Simulation summary

Within r²SCAN+U, MoF (I4/mmm) is found to have a formation energy per atom of -0.84 eV atom⁻¹.
Pb2CaLi4 (R-3m) (spin-paired calculation) was studied in DFT-r2SCAN, where its formation energy per atom equals -0.43 eV atom⁻¹.